Simulation summary

r2SCAN ΔSCF on r2SCAN+rVV10 geometries predicts that a C atom (bonded to 3 H and C, and to Ru of the surface) of intact adsorbed Mo(NtBu)2(NMe2)2 on clean Ru(0001) surface (coverage 0.63 per nm²) (remark: its lab check passed, but had no case like this; partly dissociated, with a bond stretched by over 18%) has a binding energy of the C 1s photoemission line (zero at the Fermi level, calibrated using one measured line) of 284.32 eV.
ωB97M-V/SMD//B3LYP-D4 predicts that H$_{2}$SO$_{5}$-induced Si–C bond oxidation in aqueous medium for a cluster mimicking low-k SiOC:H (Si(OSiH$_{3}$)$_{2}$(OH)-CH$_{3}$) (3 further explicit waters, etchant at 1 mol/L, its parts already together, multistep oxidation) (remark: this method missed its lab check; the change with temperature is unreliable; B3LYP-D4 and ωB97M-V disagree, so the saddle may be misplaced; probably too high, as this functional overestimates saddles with a long O-O bond) has a Gibbs free energy barrier at 80 °C (largest rise from the reactants or any preceding minimum) of 185.6 kJ mol⁻¹, a common logarithm of the transition-state theory (TST) rate per bond per second with 1 molar pre-associated etchant at 80 °C of -14.6, a Gibbs free energy barrier at 130 °C (largest rise from the reactants or any preceding minimum) of 196.6 kJ mol⁻¹ and a common logarithm of the transition-state theory (TST) rate per bond per second with 1 molar pre-associated etchant at 130 °C of -12.5.
PBEsol on rescaled r2SCAN geometries gives a free-standing 0.61 nm diameter [100] nanowire of Ru2Si in Pnma (12 atoms per repeat, as Ru8Si4) (remark: not checked against measurements) a per-atom excess energy E$_{exc}$ vs. bulk (0 K) of 1.576 eV/atom and an effective surface energy γ$_{eff}$ at 0 K (excess energy per nominal area) of 3.00 J m⁻².
PBEsol on r2SCAN+rVV10 geometries predicts that FE Hf$_{0.5}$Zr$_{0.5}$O$_{2}$(111) (Pca2_1) between (111)-oriented iridium plates with no voltage across them (10 cation planes thick, ordered alloy, fcc Ir strained to fit the film, abrupt single-domain model, polarization counted from cubic fluorite) (remark: the same calculation in HSE06 missed its lab check) has an electron SBH at the interface on the tail side of the polarization vector of 1.86 eV, an electron barrier height for polarization directed toward the interface of 1.99 eV, a hole injection barrier at the electrode from which the polarization points away of 2.15 eV and a hole Schottky barrier height with polarization pointing toward the interface of 2.02 eV.
HSE06-D3(BJ)//r2SCAN+rVV10 gives the reaction Co(CO)* + CO(g) → Co(CO)2* at the added Co atom (originally bonded to 4 Cl) on CoCl2(10-14) with one added CoCl2 unit (1.49 nm² cell) (remark: not checked against measurements) a ligand uptake energy (negative = exothermic) of -0.45 eV.
harmonic transition-state theory on RPBE//rev-vdW-DF2 predicts that the reaction cyclo[C(CHCH$_{3}$)CHCHCHCH]* → cyclo[C(CHCH$_{2}$)CHCHCHCH]* + H* on Al-terminated Ni$_{2}$Al$_{3}$(10$\bar{1}$1) has a log10 k$_{f}$(200 °C) in s⁻¹ of 1.1, a log10 k$_{f}$(300 °C) in s⁻¹ of 3.2, a log10 k$_{f}$(400 °C) in s⁻¹ of 4.7, a 300 °C reverse rate constant per site at unit coverages, log10(k/s⁻¹) of 1.9 and a log10 of the reaction probability per incident gas molecule at 300 °C of -1.8.
harmonic transition-state theory on RPBE//rev-vdW-DF2 predicts that the surface step SiH$_{3}$CH$_{3}$* → CH$_{3}$* + SiH$_{3}$* on Si-terminated tetragonal MoSi$_{2}$(112) with a preadsorbed Si coverage of 16.9 nm⁻² (1.24 nm² cell) (remark: the surface itself rearranges; the layer rearranges into a lower form than its reference; the layer has a lower arrangement that the search missed; counts from the reactant's rearranged layer; the top may be too high, as its layer is in a higher form than the reactant's; the reactant is unbound in this method, so this means little) has a log10 k$_{f}$(200 °C) in s⁻¹ of -4.6, a log10 k$_{f}$(300 °C) in s⁻¹ of -1.8 and a log10 k$_{f}$(400 °C) in s⁻¹ of 0.2.
binary-encounter-Bethe (BEB) theory on G0W0 levels//ωB97X-D3(BJ) gives gaseous RuCl4 (name: ruthenium tetrachloride) (remark: not checked against measurements; a ground state's spin is unsure) a total electron-impact ionization cross section at the peak of 18.7 Å² and an electron ionization (EI) cross-section peak energy of 71 eV.
rev-vdW-DF2 gives the reaction CH3CH2OH* + O* → CH3CH2O* + OH* on Mo(110) precovered with 10.7 O per nm² (1.12 nm² cell) (remark: not checked against measurements; the layer has a lower arrangement that the search missed) a reaction energy with each species adsorbed separately of -0.68 eV.
r²SCAN predicts that Au migration along the fcc Rh Σ11 (113)[1$\bar{1}$0] symmetric tilt GB (remark: this method missed its lab check) has a migration energy of the Au–vacancy pair on Rh sites along [1$\bar{1}$0] of 1.20 eV and a migration energy of the Au–vacancy pair on Rh sites along [33$\bar{2}$] of 2.01 eV.
r2SCAN+rVV10 gives H-passivated 4H-SiC(0001), one H per surface Si, after H→I exchange of 9.2 atoms per nm² (0.98 nm² cell) (remark: a rebuilt layer, which a real surface needn't reach; on the hexagonally stacked one of this polytype's two terraces) a n$_{bb}$,broken per simulation cell of 3.
r2SCAN ΔSCF on r2SCAN+rVV10 geometries predicts that an N atom (bonded to 2 C and Si) of intact adsorbed SiH2(NEt2)2 on dried amorphous SiO2, with strained, exposed Si and 1.4 free OH per nm² (coverage 0.69 per nm²) (remark: not checked against measurements; one small patch, and a learned potential made the glass; the surface is metastable, as it has a lower form; at best metastable, as a reacted form is lower) has a N 1s chemical shift of binding energy relative to N bonded to 2 C and Si in free-molecule SiH2(NEt2)2 of 1.13 eV, an initial-state part of the N 1s shift (relative to N bonded to 2 C and Si in gaseous SiH2(NEt2)2) of 1.77 eV and a final-state (screening) part of the N 1s shift (relative to N bonded to 2 C and Si in gaseous SiH2(NEt2)2) of -0.64 eV.
B2GP-PLYP-D3(BJ)//ωB97X-D3(BJ) gives the gas-phase dissociation Y(NH2)(OEt)2 → Y(NH2)(OEt) + OEt (remark: not checked against measurements; a structure keeps a stray imaginary mode) a bond dissociation energy (BDE) at 0 K of 4.82 eV.
PBEsol gives ferroelectric orthorhombic (Pca2_1) ZrO$_{2}$ with 1.56% uncompensated oxygen vacancies (per O site) ((111) film at +2% biaxial strain, Zr32O63 cell, uniform polarization reversal through the tetragonal structure) (remark: the same calculation in r2SCAN+rVV10 missed its lab check; real films switch at far lower fields) an intrinsic E$_{c}$ from the steepest slope of the path (forward) of 8.5 MV/cm and an intrinsic E$_{c}$ from the steepest slope of the path (backward) of 8.1 MV/cm.
r²SCAN predicts that an O atom (bonded to 1 In and 2 Zn; 3.22 Å from the defect) at interstitial H (charge -1; as H on metal; nearest metals Ga at 1.7 Å, Zn at 1.7 Å, Ga at 2.4 Å, In at 2.9 Å and In at 2.9 Å) in a-InGaZnO (In:Ga:Zn = 3:2:1) (remark: such values missed their lab check; a learned potential made the glass; usually not the lowest form at this charge) has a ¹⁷O quadrupole coupling constant (C_Q) of 5.59 MHz and an asymmetry parameter of the nuclear quadrupole interaction of 0.56.
r2SCAN+rVV10 on rescaled r2SCAN geometries gives a Cl interstitial defect in trigonal W$_{2}$C in No. 162 (most stable site, Cl next to 8 C and 6 W, Cl taken from Cl2 gas) (remark: not checked against measurements) a solution energy E$_{sol}$ excluding zero-point energy of 5.08 eV and a ΔE$_{sol}$ (with r2SCAN ZPE correction) of 5.12 eV.